Formula; Symmetry; Case; Method; Remark; Result
Ca2 Rh1 Zn3; #166; neutral Ca-site vacancy (V_Ca), 24-atom host supercell; DFT (r2SCAN); -; "average nearest-neighbor outward relaxation at the defect site -0.033 Å; largest displacement magnitude among host-lattice atoms 0.555 Å"
Au3 Sb2; #14; -; DFT-PBEsol; -; DOS within ~0.4 eV of E_F 0.361 states/eV per atom
Cu1 Ta5 W4; #123; -; DFT (r2SCAN); -; calculated bandgap 0.0 eV
ilmenite-type CuVO3; #148; Fe incorporated on the vanadium sublattice (Fe_V), 1 out of 8; DFT-PBEsol; -; substitution energy E_sub 3.9 eV
(101)-oriented Ag1 Ga5 Mg4 surface; #123; 8.9-Å-thick slab; r²SCAN+SOC; -; work function 3.9 eV
Pt2PdTe6; P-31m; -; HSE06+D3(BJ); -; atomic volume 23 A^3/atom
Nb1 Rb3 Se1 Te3; #160; neutral Se antisite on the Te site (Se_Te), 32-atom host supercell; DFT (r2SCAN); -; "calculated largest spacing between adjacent energy levels near the Fermi level 1.524 eV; calculated electronic gap between occupied and empty levels 1.524 eV"
Hf2 Mg3 N6 Ti1; -; (100)-oriented film, slab thickness of about 13 Å, indexed in the ordered cell, Mg atoms nearest the surface replaced with Mn; DFT-PBEsol; -; magnetization M 0.3 μB per atom
Cd2 Mg1 S2 Te1; #156; neutral O interstitial (O_i), 24-atom host supercell; hybrid DFT (HSE06); -; "calculated largest spacing between adjacent energy levels near the Fermi level 1.486 eV; calculated electronic gap between occupied and empty levels 1.486 eV"
As3 Ga2 In4 Sb3; #156; neutral Sb-site vacancy (V_Sb) (site 2 of 3), pure-element reservoirs, 36-atom supercell; DFT (LDA); doubtful: it includes the strain energy of another functional's geometry; ΔE_f 2.2 eV
Al6 Ni1 Ru3; #38; neutral Al-site vacancy (V_Al) (site 2 of 6), 30-atom host supercell; DFT-PBEsol; doubtful: the average over energy may be far from the value at the Fermi level itself, and can even change the other way; DOS within ~0.4 eV of E_F 0.388 states/eV per atom
H1 I1 O1 Pb1; #12; 2D sheet, number of layers: 1; BEEF-vdW; -; calculated direct band gap 2.880 eV
Bi5 S3 Sb1 Te6; #8; 2D sheet, 2 monolayers; rVV10; doubtful: the gap is so narrow that the bands may be inverted; hole eff. mass (directional harmonic avg.) 0.390 m0
Cu2 Ga9 Sc3; #12; -; vdW-DF2; -; DOS within ~0.4 eV of E_F 0.371 states/eV per atom
B1 Fe6 Ta2; #225; -; DFT (r2SCAN); -; "DOS within ~0.4 eV of E_F 0.897 states/eV per atom; DOS spin polarization near E_F -82.23 %; maximum local spin moment 1.543 μB"
Ag2 Al1 Ti1; #225; -; hybrid DFT (HSE06); -; DOS within ~0.4 eV of E_F 0.409 states/eV per atom